Computed values

DFT-LDA gives the (010) surface of GeSc2Se2Te2 (space group Imm2) (8.6 Å film) an E_vac − E_CBM of 4.5 eV. HSE06@PBE gives an ultrathin sheet of Si2CO2 (space group No. 119) (layer number N = 1) an E_vac − E_CBM of 4.0 eV. PBEsol+D3(BJ) predicts that an ultrathin sheet of MgZnBr4 (space group No. 12) (layer number N = 1) has an E_vac − E_CBM of 3.7 eV. r²SCAN gives a slab cut parallel to the (100) plane of Ga2O3 (≈12 Å thick, Ga → Al substitution at the outermost Ga sites) an E_vac − E_CBM of 3.5 eV. HSE predicts that TaVO5(010) surface (space group No. 11) (7.4 Å thick) has an E_vac − E_CBM of 4.6 eV. optB88-vdW gives an ultrathin sheet of alpha-HfNBr (3 layers thick) an E_vac − E_CBM of 4.2 eV. r²SCAN predicts that the (10-10) surface of 2H-SiC (space group P63mc) (13.4 Å film, hydrogen-capped) has an E_vac − E_CBM of 2.1 eV. PBE0@PBE gives an ultrathin sheet of In8Te2Se5S (space group No. 6) (2 layers thick) (remark: doubtful) an E_vac − E_CBM of 4.0 eV. PBE0@PBE gives Al2PAs(11-20) surface (space group No. 160) (5.9 Å thick) an E_vac − E_CBM of 4.6 eV. LAK predicts that Ga2AlAsSb2(010) surface (space group No. 44) (8.5 Å thick) has an E_vac − E_CBM of 3.9 eV. WC predicts that CuPt-ordered Ga2PAs(11-20) surface (8.0 Å thick) has an E_vac − E_CBM of 4.1 eV. r²SCAN gives a slab cut parallel to the (10-10) plane of ZnS (≈13 Å thick, S → Te substitution at the outermost S sites) an E_vac − E_CBM of 3.5 eV. GGA-PBEsol gives an ultrathin sheet of SnSb2Te4 an E_vac − E_CBM of 4.2 eV. GGA-PBEsol predicts that the (010) surface of Ge2BiSbTe5 (space group Cm) (6.2 Å film) has an E_vac − E_CBM of 3.9 eV. r²SCAN gives a slab cut parallel to the (10-11) plane of CaZn2Sb2 (thickness: approx. 14 Å) an E_vac − E_CBM of 3.5 eV. HSE06@PBE predicts that an ultrathin sheet of ZrS2 (space group No. 164) (3 layers thick) has an E_vac − E_CBM of 4.9 eV.